Relaxed structures from a DFT study of the Ti adatom on Si/Ti-terminated C54 TiSi2(100)

They can include metastable forms and reference structures, such as a clean host or a free molecule. Learned potentials proposed many of the starting structures, and made any amorphous part.

A slab (96 Si and 49 Ti atoms), relaxed in r2SCAN with the first 54 atoms held:
145
Lattice="11.4295 -11.8382 0 6.3389 11.8382 0 0 0 23" pbc="T T F"
Ti 11.534 -8.879 6.5
Si 9.605 -6.881 6.5
Si 7.747 -4.957 6.5
Si 13.67 -4.957 6.5
Ti 5.819 -2.96 6.5
Ti 11.742 -2.96 6.5
Si 3.89 -0.962 6.5
Si 9.813 -0.962 6.5
Si 15.735 -0.962 6.5
Si 2.033 0.962 6.5
Si 7.956 0.962 6.5
Si 13.878 0.962 6.5
Ti 6.027 2.96 6.5
Ti 11.95 2.96 6.5
Si 4.098 4.957 6.5
Si 10.021 4.957 6.5
Si 8.164 6.881 6.5
Ti 6.235 8.879 6.5
Si 9.501 -9.84 7.695
Si 7.643 -7.917 7.695
Ti 5.715 -5.919 7.695
Ti 11.637 -5.919 7.695
Si 3.786 -3.921 7.695
Si 9.709 -3.921 7.695
Si 15.631 -3.921 7.695
Si 1.929 -1.998 7.695
Si 7.851 -1.998 7.695
Si 13.774 -1.998 7.695
Ti 0 0 7.695
Ti 5.923 0 7.695
Ti 11.845 0 7.695
Si 3.994 1.998 7.695
Si 9.917 1.998 7.695
Si 2.137 3.921 7.695
Si 8.06 3.921 7.695
Ti 6.131 5.919 7.695
Si 12.462 -9.84 8.889
Si 10.605 -7.917 8.889
Ti 8.676 -5.919 8.889
Si 6.747 -3.921 8.889
Si 12.67 -3.921 8.889
Si 4.89 -1.998 8.889
Si 10.813 -1.998 8.889
Ti 2.961 0 8.889
Ti 8.884 0 8.889
Ti 14.807 0 8.889
Si 6.955 1.998 8.889
Si 12.878 1.998 8.889
Si 5.098 3.921 8.889
Si 11.021 3.921 8.889
Ti 3.169 5.919 8.889
Ti 9.092 5.919 8.889
Si 7.163 7.917 8.889
Si 5.306 9.84 8.889
Si 12.557 -6.892 10.05
Si 10.72 -4.931 10.036
Si 7.255 10.847 10.043
Si 10.511 -10.879 10.06
Si 4.802 -4.933 10.067
Ti 8.781 -2.968 10.074
Ti 14.699 -2.954 10.058
Si 6.835 -0.979 10.076
Si 12.759 -0.962 10.06
Si 5.01 0.978 10.076
Si 10.931 0.987 10.056
Ti 14.919 2.949 10.07
Ti 3.06 2.97 10.076
Ti 8.993 2.955 10.086
Si 7.042 4.932 10.069
Si 12.971 4.943 10.077
Si 5.215 6.889 10.076
Ti 9.194 8.879 10.085
Ti 11.536 -8.878 11.287
Si 9.626 -6.846 11.255
Si 7.763 -4.986 11.289
Si 13.664 -4.969 11.269
Ti 11.734 -2.962 11.286
Si 15.716 -0.953 11.274
Si 3.887 -0.934 11.293
Si 9.82 -0.938 11.276
Si 2.014 0.929 11.265
Si 7.959 0.934 11.288
Si 13.906 0.952 11.297
Ti 11.958 2.951 11.342
Si 4.073 4.98 11.292
Si 10.045 4.983 11.283
Si 8.137 6.85 11.282
Ti 6.231 8.883 11.321
Ti 5.818 -2.964 11.358
Ti 6.024 2.964 11.357
Si 7.806 -7.962 12.374
Si 15.51 -3.864 12.406
Si 7.97 -2.051 12.418
Ti 11.837 0.043 12.439
Si 3.881 2.027 12.404
Si 8.153 3.885 12.431
Si 10.029 7.95 12.435
Si 9.532 -9.874 12.465
Si 13.536 -7.899 12.482
Ti 5.717 -5.899 12.546
Ti 11.649 -5.909 12.452
Si 9.73 -3.956 12.489
Si 1.919 -1.975 12.496
Si 13.75 -1.966 12.459
Si 9.93 1.97 12.511
Ti 6.336 11.795 12.458
Ti 5.922 -0.004 12.554
Ti 6.124 5.885 12.551
Si 12.417 -9.939 13.724
Si 10.637 -7.827 13.732
Ti 8.678 -5.959 13.661
Ti 14.584 -5.898 13.665
Si 12.678 -3.957 13.684
Si 10.795 -1.884 13.682
Ti 2.948 0.03 13.666
Ti 8.861 -0.019 13.669
Ti 14.829 -0.016 13.659
Si 7.088 1.924 13.749
Si 10.865 4.001 13.685
Ti 9.081 5.922 13.683
Si 7.28 7.848 13.675
Si 6.91 -4.02 13.786
Si 4.727 -1.912 13.76
Si 16.682 -1.92 13.795
Si 4.915 3.992 13.783
Si 12.946 1.773 13.942
Si 13.089 4.302 14.484
Si 4.661 -4.444 14.606
Si 6.97 -1.533 14.574
Si 4.849 1.518 14.584
Si 7.175 4.424 14.605
Si 5.079 7.432 14.55
Ti 8.767 -9.03 14.811
Si 10.807 -5.013 14.85
Ti 8.961 -3.075 14.822
Ti 14.564 -2.815 14.799
Ti 2.844 3.065 14.839
Si 12.676 -0.872 14.854
Si 10.958 0.868 14.934
Ti 9.1 2.818 14.859
Ti 9.07 8.999 14.856
Si 7.184 10.902 14.888
Si 12.518 -6.762 14.975
Si 16.895 0.816 14.964
Ti 11.521 -8.885 15.897

A slab (128 Si and 64 Ti atoms), relaxed in r2SCAN with the first 72 atoms held:
192
Lattice="5.2986 -17.7573 0 12.2616 11.8382 0 0 0 23" pbc="T T F"
Ti 5.403 -14.798 6.5
Si 9.397 -12.8 6.5
Si 7.54 -10.876 6.5
Ti 5.611 -8.879 6.5
Ti 11.534 -8.879 6.5
Si 3.682 -6.881 6.5
Si 9.605 -6.881 6.5
Si 15.527 -6.881 6.5
Si 1.825 -4.957 6.5
Si 7.747 -4.957 6.5
Si 13.67 -4.957 6.5
Ti 5.819 -2.96 6.5
Ti 11.742 -2.96 6.5
Si 3.89 -0.962 6.5
Si 9.813 -0.962 6.5
Si 15.736 -0.962 6.5
Si 2.033 0.962 6.5
Si 7.956 0.962 6.5
Si 13.878 0.962 6.5
Ti 6.027 2.96 6.5
Ti 11.95 2.96 6.5
Si 10.021 4.957 6.5
Si 8.164 6.881 6.5
Ti 12.158 8.879 6.5
Si 7.435 -13.836 7.695
Ti 5.507 -11.838 7.695
Si 3.578 -9.84 7.695
Si 9.501 -9.84 7.695
Si 7.643 -7.917 7.695
Si 13.566 -7.917 7.695
Ti 5.715 -5.919 7.695
Ti 11.637 -5.919 7.695
Si 3.786 -3.921 7.695
Si 9.709 -3.921 7.695
Si 15.631 -3.921 7.695
Si 1.929 -1.998 7.695
Si 7.851 -1.998 7.695
Si 13.774 -1.998 7.695
Ti 0 0 7.695
Ti 5.923 0 7.695
Ti 11.845 0 7.695
Si 3.994 1.998 7.695
Si 9.917 1.998 7.695
Si 8.06 3.921 7.695
Si 13.982 3.921 7.695
Ti 6.131 5.919 7.695
Ti 12.054 5.919 7.695
Si 10.125 7.917 7.695
Si 6.331 -15.759 8.889
Si 4.474 -13.836 8.889
Ti 8.468 -11.838 8.889
Si 6.539 -9.84 8.889
Si 12.462 -9.84 8.889
Si 4.682 -7.917 8.889
Si 10.605 -7.917 8.889
Ti 2.753 -5.919 8.889
Ti 8.676 -5.919 8.889
Ti 14.599 -5.919 8.889
Si 6.747 -3.921 8.889
Si 12.67 -3.921 8.889
Si 4.89 -1.998 8.889
Si 10.813 -1.998 8.889
Ti 2.961 0 8.889
Ti 8.884 0 8.889
Ti 14.807 0 8.889
Si 6.955 1.998 8.889
Si 12.878 1.998 8.889
Si 5.098 3.921 8.889
Si 11.021 3.921 8.889
Ti 9.092 5.919 8.889
Si 13.086 7.917 8.889
Si 11.229 9.84 8.889
Si 6.42 -12.817 10.064
Si 4.593 -10.86 10.064
Si 10.516 -10.86 10.064
Ti 2.649 -8.879 10.069
Ti 8.572 -8.879 10.069
Si 6.628 -6.898 10.064
Si 12.551 -6.898 10.064
Si 4.801 -4.941 10.064
Si 10.724 -4.941 10.064
Si 16.647 -4.941 10.064
Ti 2.857 -2.96 10.069
Ti 8.78 -2.96 10.069
Ti 14.703 -2.96 10.069
Si 0.913 -0.978 10.064
Si 6.836 -0.978 10.064
Si 12.759 -0.978 10.064
Si 5.01 0.978 10.064
Si 10.932 0.978 10.064
Ti 3.065 2.96 10.069
Ti 8.988 2.96 10.069
Si 7.044 4.941 10.064
Si 12.967 4.941 10.064
Si 11.14 6.897 10.064
Ti 9.196 8.879 10.069
Ti 5.403 -14.798 11.319
Si 9.396 -12.773 11.278
Si 7.54 -10.904 11.278
Ti 5.611 -8.879 11.319
Ti 11.534 -8.879 11.319
Si 3.682 -6.854 11.278
Si 9.604 -6.854 11.278
Si 15.527 -6.854 11.278
Si 1.825 -4.985 11.278
Si 7.748 -4.985 11.278
Si 13.671 -4.985 11.278
Ti 5.819 -2.96 11.319
Ti 11.742 -2.96 11.319
Si 3.89 -0.934 11.278
Si 9.813 -0.934 11.278
Si 15.735 -0.934 11.278
Si 2.033 0.934 11.278
Si 7.956 0.934 11.278
Si 13.879 0.934 11.278
Ti 6.027 2.96 11.319
Ti 11.95 2.96 11.319
Si 10.021 4.985 11.278
Si 8.164 6.854 11.278
Ti 12.158 8.879 11.319
Si 7.485 -13.848 12.453
Ti 5.507 -11.838 12.518
Si 3.529 -9.828 12.453
Si 9.451 -9.828 12.453
Si 7.693 -7.929 12.453
Si 13.615 -7.929 12.453
Ti 5.715 -5.919 12.518
Ti 11.637 -5.919 12.518
Si 3.737 -3.909 12.453
Si 9.659 -3.909 12.453
Si 15.582 -3.909 12.453
Si 1.978 -2.01 12.453
Si 7.901 -2.01 12.453
Si 13.823 -2.01 12.453
Ti 0 0 12.518
Ti 5.923 0 12.518
Ti 11.845 0 12.518
Si 3.945 2.01 12.453
Si 9.867 2.01 12.453
Si 8.109 3.909 12.453
Si 14.032 3.909 12.453
Ti 6.131 5.919 12.518
Ti 12.054 5.919 12.518
Si 10.076 7.929 12.453
Si 6.442 -15.81 13.706
Si 4.363 -13.786 13.706
Ti 8.468 -11.838 13.675
Si 6.651 -9.891 13.706
Si 12.573 -9.89 13.706
Si 4.571 -7.867 13.706
Si 10.494 -7.867 13.706
Ti 2.753 -5.919 13.675
Ti 8.676 -5.919 13.675
Ti 14.599 -5.919 13.675
Si 6.859 -3.971 13.706
Si 12.781 -3.971 13.706
Si 4.779 -1.948 13.706
Si 10.702 -1.948 13.706
Ti 2.961 0 13.675
Ti 8.884 0 13.675
Ti 14.807 0 13.675
Si 7.067 1.948 13.706
Si 12.989 1.948 13.706
Si 4.987 3.971 13.706
Si 10.91 3.971 13.706
Ti 9.092 5.919 13.675
Si 13.197 7.867 13.706
Si 11.118 9.89 13.706
Si 6.489 -13.162 14.649
Si 4.524 -10.514 14.649
Si 10.447 -10.514 14.649
Si 6.697 -7.243 14.649
Si 12.62 -7.243 14.649
Si 4.732 -4.595 14.649
Si 10.655 -4.595 14.649
Si 16.578 -4.595 14.649
Si 0.983 -1.324 14.649
Si 6.905 -1.324 14.649
Si 12.828 -1.324 14.649
Si 4.94 1.324 14.649
Si 10.863 1.324 14.649
Si 7.113 4.595 14.649
Si 13.036 4.595 14.649
Si 11.071 7.243 14.649
Ti 2.649 -8.879 14.839
Ti 8.572 -8.879 14.839
Ti 2.857 -2.96 14.839
Ti 8.78 -2.96 14.839
Ti 14.703 -2.96 14.839
Ti 3.065 2.96 14.839
Ti 8.988 2.96 14.839
Ti 9.196 8.879 14.839

A slab (128 Si and 65 Ti atoms), relaxed in r2SCAN with the first 72 atoms held:
193
Lattice="5.2986 -17.7573 0 12.2616 11.8382 0 0 0 23" pbc="T T F"
Ti 5.403 -14.798 6.5
Si 9.397 -12.8 6.5
Si 7.54 -10.876 6.5
Ti 5.611 -8.879 6.5
Ti 11.534 -8.879 6.5
Si 3.682 -6.881 6.5
Si 9.605 -6.881 6.5
Si 15.527 -6.881 6.5
Si 1.825 -4.957 6.5
Si 7.747 -4.957 6.5
Si 13.67 -4.957 6.5
Ti 5.819 -2.96 6.5
Ti 11.742 -2.96 6.5
Si 3.89 -0.962 6.5
Si 9.813 -0.962 6.5
Si 15.736 -0.962 6.5
Si 2.033 0.962 6.5
Si 7.956 0.962 6.5
Si 13.878 0.962 6.5
Ti 6.027 2.96 6.5
Ti 11.95 2.96 6.5
Si 10.021 4.957 6.5
Si 8.164 6.881 6.5
Ti 12.158 8.879 6.5
Si 7.435 -13.836 7.695
Ti 5.507 -11.838 7.695
Si 3.578 -9.84 7.695
Si 9.501 -9.84 7.695
Si 7.643 -7.917 7.695
Si 13.566 -7.917 7.695
Ti 5.715 -5.919 7.695
Ti 11.637 -5.919 7.695
Si 3.786 -3.921 7.695
Si 9.709 -3.921 7.695
Si 15.631 -3.921 7.695
Si 1.929 -1.998 7.695
Si 7.851 -1.998 7.695
Si 13.774 -1.998 7.695
Ti 0 0 7.695
Ti 5.923 0 7.695
Ti 11.845 0 7.695
Si 3.994 1.998 7.695
Si 9.917 1.998 7.695
Si 8.06 3.921 7.695
Si 13.982 3.921 7.695
Ti 6.131 5.919 7.695
Ti 12.054 5.919 7.695
Si 10.125 7.917 7.695
Si 6.331 -15.759 8.889
Si 4.474 -13.836 8.889
Ti 8.468 -11.838 8.889
Si 6.539 -9.84 8.889
Si 12.462 -9.84 8.889
Si 4.682 -7.917 8.889
Si 10.605 -7.917 8.889
Ti 2.753 -5.919 8.889
Ti 8.676 -5.919 8.889
Ti 14.599 -5.919 8.889
Si 6.747 -3.921 8.889
Si 12.67 -3.921 8.889
Si 4.89 -1.998 8.889
Si 10.813 -1.998 8.889
Ti 2.961 0 8.889
Ti 8.884 0 8.889
Ti 14.807 0 8.889
Si 6.955 1.998 8.889
Si 12.878 1.998 8.889
Si 5.098 3.921 8.889
Si 11.021 3.921 8.889
Ti 9.092 5.919 8.889
Si 13.086 7.917 8.889
Si 11.229 9.84 8.889
Si 6.429 -12.815 10.068
Si 4.598 -10.863 10.065
Si 10.505 -10.857 10.075
Ti 8.569 -8.875 10.068
Ti 14.489 -8.866 10.074
Si 6.637 -6.893 10.057
Si 12.552 -6.893 10.056
Si 4.801 -4.946 10.056
Si 10.715 -4.945 10.057
Si 16.658 -4.944 10.079
Ti 2.863 -2.972 10.075
Ti 8.783 -2.963 10.069
Ti 14.704 -2.954 10.068
Si 0.917 -0.977 10.075
Si 6.848 -0.981 10.075
Si 12.754 -0.975 10.065
Si 4.987 0.953 10.072
Si 10.923 0.976 10.068
Ti 3.074 2.944 10.071
Ti 8.98 2.975 10.071
Ti 14.909 2.953 10.067
Si 12.956 4.944 10.079
Si 7.067 4.966 10.072
Si 11.137 6.896 10.075
Ti 6.027 2.959 11.182
Ti 5.425 -14.797 11.349
Si 9.443 -12.816 11.309
Si 7.553 -10.89 11.293
Ti 5.609 -8.873 11.314
Ti 11.525 -8.867 11.319
Si 3.673 -6.855 11.27
Si 9.595 -6.87 11.28
Si 15.525 -6.851 11.293
Si 1.827 -4.987 11.294
Si 7.757 -4.968 11.28
Si 13.679 -4.983 11.27
Ti 5.828 -2.971 11.319
Ti 11.743 -2.965 11.315
Si 3.938 -0.953 11.31
Si 9.799 -0.948 11.293
Si 15.743 -0.929 11.276
Si 2.085 0.93 11.303
Si 13.87 0.929 11.276
Si 7.909 0.978 11.308
Ti 11.927 2.959 11.349
Si 9.969 4.989 11.303
Si 8.116 6.872 11.31
Ti 12.158 8.879 11.354
Si 7.548 -13.842 12.422
Si 3.502 -9.824 12.428
Ti 5.712 -5.948 12.431
Ti 11.64 -5.89 12.431
Si 15.554 -3.894 12.421
Si 2.043 -2.072 12.423
Si 13.852 -2.014 12.428
Si 9.804 2.004 12.421
Si 14.06 3.894 12.421
Si 10.01 7.991 12.423
Ti 5.523 -11.861 12.516
Si 9.462 -9.777 12.502
Si 7.637 -7.888 12.473
Si 13.533 -7.876 12.501
Si 3.82 -3.962 12.502
Si 9.715 -3.95 12.474
Si 7.89 -2.061 12.503
Ti 0.044 -0.017 12.546
Ti 11.829 0.023 12.516
Si 4.056 2.024 12.523
Si 7.997 3.896 12.523
Ti 12.01 5.936 12.546
Ti 11.393 -11.867 12.599
Ti 5.959 0.029 12.599
Ti 8.676 -5.92 13.646
Si 6.57 -15.796 13.707
Ti 8.464 -11.814 13.662
Si 6.693 -9.89 13.667
Si 10.559 -7.758 13.736
Ti 2.735 -5.944 13.673
Ti 14.618 -5.896 13.673
Si 6.794 -4.08 13.735
Si 10.658 -1.947 13.668
Ti 2.915 -0.067 13.689
Ti 8.888 -0.023 13.661
Ti 14.807 0 13.682
Si 10.782 3.957 13.707
Ti 9.139 5.986 13.689
Si 4.362 -13.765 13.757
Si 12.524 -9.948 13.755
Si 4.666 -7.806 13.806
Si 12.687 -4.036 13.81
Si 4.828 -1.89 13.756
Si 12.989 1.927 13.757
Si 13.237 7.826 13.761
Si 11.079 9.931 13.76
Ti 6.026 2.96 13.971
Si 16.619 -4.486 14.549
Si 12.995 4.487 14.55
Si 6.551 -13.234 14.59
Si 4.551 -10.445 14.556
Si 1.045 -1.546 14.595
Si 12.8 -1.395 14.554
Si 10.8 1.395 14.59
Si 11.009 7.465 14.595
Si 10.402 -10.452 14.806
Ti 2.675 -8.865 14.818
Ti 8.527 -8.711 14.803
Ti 14.344 -8.722 14.839
Ti 3.008 -3.116 14.839
Ti 8.824 -3.127 14.803
Ti 14.678 -2.974 14.818
Si 6.951 -1.385 14.806
Ti 8.767 2.856 14.796
Ti 3.287 3.065 14.795
Si 6.566 -6.787 14.891
Si 12.476 -6.795 14.89
Si 10.784 -5.051 14.893
Si 4.877 -5.041 14.889
Si 4.756 0.954 14.966
Si 7.296 4.965 14.966
Si 10.292 -12.788 15.169
Si 7.06 0.95 15.169

A slab (128 Si and 65 Ti atoms), relaxed in r2SCAN with the first 72 atoms held:
193
Lattice="5.2986 -17.7573 0 12.2616 11.8382 0 0 0 23" pbc="T T F"
Ti 5.403 -14.798 6.5
Si 9.397 -12.8 6.5
Si 7.54 -10.876 6.5
Ti 5.611 -8.879 6.5
Ti 11.534 -8.879 6.5
Si 3.682 -6.881 6.5
Si 9.605 -6.881 6.5
Si 15.527 -6.881 6.5
Si 1.825 -4.957 6.5
Si 7.747 -4.957 6.5
Si 13.67 -4.957 6.5
Ti 5.819 -2.96 6.5
Ti 11.742 -2.96 6.5
Si 3.89 -0.962 6.5
Si 9.813 -0.962 6.5
Si 15.736 -0.962 6.5
Si 2.033 0.962 6.5
Si 7.956 0.962 6.5
Si 13.878 0.962 6.5
Ti 6.027 2.96 6.5
Ti 11.95 2.96 6.5
Si 10.021 4.957 6.5
Si 8.164 6.881 6.5
Ti 12.158 8.879 6.5
Si 7.435 -13.836 7.695
Ti 5.507 -11.838 7.695
Si 3.578 -9.84 7.695
Si 9.501 -9.84 7.695
Si 7.643 -7.917 7.695
Si 13.566 -7.917 7.695
Ti 5.715 -5.919 7.695
Ti 11.637 -5.919 7.695
Si 3.786 -3.921 7.695
Si 9.709 -3.921 7.695
Si 15.631 -3.921 7.695
Si 1.929 -1.998 7.695
Si 7.851 -1.998 7.695
Si 13.774 -1.998 7.695
Ti 0 0 7.695
Ti 5.923 0 7.695
Ti 11.845 0 7.695
Si 3.994 1.998 7.695
Si 9.917 1.998 7.695
Si 8.06 3.921 7.695
Si 13.982 3.921 7.695
Ti 6.131 5.919 7.695
Ti 12.054 5.919 7.695
Si 10.125 7.917 7.695
Si 6.331 -15.759 8.889
Si 4.474 -13.836 8.889
Ti 8.468 -11.838 8.889
Si 6.539 -9.84 8.889
Si 12.462 -9.84 8.889
Si 4.682 -7.917 8.889
Si 10.605 -7.917 8.889
Ti 2.753 -5.919 8.889
Ti 8.676 -5.919 8.889
Ti 14.599 -5.919 8.889
Si 6.747 -3.921 8.889
Si 12.67 -3.921 8.889
Si 4.89 -1.998 8.889
Si 10.813 -1.998 8.889
Ti 2.961 0 8.889
Ti 8.884 0 8.889
Ti 14.807 0 8.889
Si 6.955 1.998 8.889
Si 12.878 1.998 8.889
Si 5.098 3.921 8.889
Si 11.021 3.921 8.889
Ti 9.092 5.919 8.889
Si 13.086 7.917 8.889
Si 11.229 9.84 8.889
Si 6.633 -6.903 10.049
Si 6.429 -12.814 10.065
Si 4.597 -10.872 10.065
Si 10.509 -10.854 10.087
Ti 8.575 -8.879 10.08
Si 12.549 -6.895 10.068
Si 4.8 -4.946 10.055
Si 10.718 -4.945 10.064
Si 16.657 -4.924 10.058
Ti 2.864 -2.972 10.069
Ti 8.778 -2.957 10.062
Ti 14.703 -2.96 10.067
Si 0.917 -0.975 10.07
Si 6.843 -0.975 10.071
Si 12.754 -0.978 10.063
Si 4.984 0.954 10.067
Si 10.925 0.974 10.069
Ti 3.074 2.949 10.066
Ti 14.911 2.945 10.065
Ti 8.982 2.973 10.067
Si 12.965 4.936 10.073
Si 7.066 4.97 10.081
Si 11.142 6.884 10.07
Ti 9.196 8.876 10.082
Ti 6.028 2.952 11.179
Ti 5.417 -14.798 11.336
Si 9.454 -12.825 11.324
Si 7.549 -10.897 11.291
Ti 5.606 -8.876 11.304
Ti 11.516 -8.863 11.348
Si 3.673 -6.867 11.268
Si 9.588 -6.862 11.276
Si 15.562 -6.831 11.272
Si 1.842 -4.992 11.285
Si 7.73 -4.971 11.269
Si 13.674 -4.986 11.269
Ti 5.819 -2.964 11.308
Ti 11.739 -2.959 11.321
Si 3.924 -0.947 11.298
Si 9.796 -0.935 11.288
Si 15.738 -0.938 11.27
Si 2.078 0.936 11.291
Si 13.871 0.922 11.28
Si 7.916 0.975 11.304
Ti 11.933 2.953 11.342
Si 9.984 4.98 11.302
Ti 12.164 8.871 11.335
Si 8.1 6.864 11.358
Si 7.537 -13.847 12.416
Si 3.511 -9.834 12.433
Si 13.725 -7.926 12.393
Ti 5.704 -5.94 12.435
Si 9.627 -3.898 12.418
Si 15.581 -3.912 12.436
Si 2.038 -2.068 12.411
Si 13.828 -2.011 12.44
Si 9.812 2.001 12.42
Si 14.059 3.88 12.431
Si 10.066 7.915 12.448
Ti 5.512 -11.868 12.507
Si 9.477 -9.807 12.533
Si 7.616 -7.881 12.475
Ti 11.628 -5.902 12.491
Si 3.817 -3.961 12.495
Si 7.864 -2.023 12.486
Ti 0.046 -0.012 12.542
Ti 11.836 -0.002 12.524
Si 4.038 2.032 12.514
Si 8.004 3.881 12.502
Ti 12.05 5.889 12.527
Ti 11.382 -11.85 12.649
Ti 5.939 0.061 12.576
Si 6.67 -9.907 13.633
Ti 8.654 -5.894 13.639
Si 6.523 -15.787 13.708
Si 4.362 -13.802 13.707
Ti 8.452 -11.84 13.675
Si 10.373 -7.794 13.691
Ti 2.752 -5.957 13.668
Ti 14.595 -5.905 13.69
Si 6.761 -4.053 13.726
Si 12.78 -3.971 13.687
Si 10.689 -1.963 13.734
Si 4.794 -1.863 13.713
Ti 2.889 -0.055 13.677
Ti 8.896 -0.03 13.67
Ti 14.813 -0.011 13.682
Si 10.824 3.935 13.722
Ti 9.147 5.937 13.712
Si 13.253 7.812 13.724
Si 11.098 9.905 13.715
Si 4.688 -7.842 13.785
Si 12.996 1.925 13.75
Ti 5.982 3.023 13.944
Si 12.571 -7.475 14.423
Si 12.524 -10.351 14.46
Si 6.526 -13.24 14.588
Si 4.553 -10.472 14.571
Si 10.632 -4.567 14.583
Si 16.595 -4.559 14.609
Si 1.037 -1.555 14.589
Si 12.834 -1.356 14.631
Si 10.809 1.396 14.593
Si 13.016 4.492 14.584
Si 11.107 7.27 14.611
Ti 2.687 -8.874 14.818
Ti 8.421 -8.709 14.835
Ti 3.003 -3.109 14.831
Ti 8.715 -3 14.81
Ti 14.705 -2.973 14.826
Si 6.866 -1.292 14.786
Ti 8.774 2.878 14.777
Ti 3.247 3.042 14.802
Ti 9.199 8.848 14.818
Si 10.268 -10.455 14.937
Si 6.538 -6.736 14.907
Si 4.87 -5.006 14.9
Si 4.752 0.973 14.927
Si 7.056 1.021 15.103
Si 7.272 4.954 15.065
Si 10.239 -12.81 15.227
